DFT results

Formula  Space group  System  Functional  Result
FeSi7H6  P-43m  Mn_Fe center  the study of a defect (r²SCAN, against HSE06's band edges)  defect formation enthalpy at mid-gap EF under the growth conditions most favourable to the defect -0.28 eV
Sr2Ba2NaSiS4  P-4  -  DFT (r2SCAN)  enthalpy of formation -1.93 eV atom⁻¹
(101) orthorhombic Cu3Ge surface  -  -  DFT (r2SCAN)  surface energy σ 1.11 J m⁻²
(10-10) CaCu5-type Cu5La surface  -  slab: large  DFT (r2SCAN)  energy of hydrogen adsorption with the regularized-restored SCAN (r²SCAN) functional -0.79 eV; energy of adsorption of CH3 (r²SCAN meta-GGA) 0.06 eV; ΔE(H*) − ΔE(CH3*) computed with r2SCAN -0.85 eV
CuReO4  P2/c  -  r²SCAN+U+rVV10  total magnetic moment per atom 0.00 μ_B/atom
KNaLaInPb4  P4/mmm  -  DFT (r2SCAN)  G 17 GPa; Young's modulus 44 GPa
pyrochlore Hf2Y2O7  -  -  DFT (r2SCAN)  G 103 GPa; Young's modulus 260 GPa
K3Nb2O6F  I4/mmm  -  DFT (r2SCAN)  density 3.99 g/cm3; cohesive energy per atom 5.58 eV atom⁻¹
(100) Ta4AuBi10LaO28 surface  P1  -  DFT (r2SCAN)  surface energy σ 0.59 J m⁻²
Pd2NiTi  P63/mmc  neutral v_Ni center, Ni-rich  DFT (r2SCAN)  ΔEf 1.77 eV
wurtzite-derived BeSiN2  -  gap: G0W0  G0W0@r²SCAN  computed minimum direct G0W0 band gap without excitonic effects 7.59 eV
Al4Sc2Be2O11  C2/c  -  DFT (r2SCAN)  enthalpy of formation -3.26 eV atom⁻¹
NaTi3O2N2  R-3m  -  DFT (r2SCAN)  bulk elastic modulus 191 GPa
(010) Zr3O3N2 surface  Cmc21  -  DFT (r2SCAN)  surface energy σ 1.34 J m⁻²
V3LaO9  P21/m  -  hybrid DFT (HSE06)  computed bandgap 4.34 eV
Co3Pr2Ge5  Ibam  -  DFT (r2SCAN)  G 60 GPa; Young's modulus 152 GPa
(100) cubic Laves phase Ni2La surface  -  no spin  DFT (r2SCAN)  surface energy σ 1.07 J m⁻²
Mo3Ta4C8  I4/mmm  -  DFT (r2SCAN)  bulk elastic modulus 303 GPa
Li9Co8Al19  P-31m  -  DFT (r2SCAN)  bulk elastic modulus 112 GPa
K6MgTa2P6O24  P3  -  r²SCAN+rVV10  cell volume per atom 15.0 Å³ per atom
LaRa2SbO6  Fm-3m  -  DFT (r2SCAN)  cell volume per atom 16.7 Å³ per atom
Bi4Ni4Y5CsTe2  P-3m1  -  r²SCAN+rVV10  total magnetic moment per atom 0.00 μ_B/atom
antiperovskite AlLa3C  -  -  r²SCAN+rVV10  density 5.38 g/cm3; energy above the lowest-energy combination of other phases 41 meV per atom; cohesive energy per atom 5.11 eV atom⁻¹; DOS(EF) 0.62 per eV per atom
KRh2O4  Pmmn  -  DFT (r2SCAN)  bulk elastic modulus 84 GPa
(321) In2Sr2S3 surface  I213  -  r²SCAN+rVV10  surface energy σ 0.63 J m⁻²
ZrMgF6  P312  -  DFT (r2SCAN)  density 3.61 g/cm3; energy above the lowest-energy combination of other phases 18 meV per atom; cohesive energy per atom 5.52 eV atom⁻¹
Cs2Ge2SiO7  C2/c  -  r²SCAN+rVV10  cell volume per atom 17.3 Å³ per atom
TaAu3Mg2O6  C2/m  -  hybrid DFT (HSE06)  cell volume per atom 13.0 Å³ per atom
ZnCdGe2P4  I-4  -  DFT (r2SCAN)  bulk elastic modulus 79 GPa
Cd2Zn4(NH2)3F9  Pmn21  -  HSEsol  cell volume per atom 12.1 Å³ per atom
TlOsHf2  P4/mmm  -  DFT (r2SCAN)  enthalpy of formation -0.29 eV atom⁻¹
Zr5Ge4  P41212  -  DFT (r2SCAN)  cell volume per atom 19.3 Å³ per atom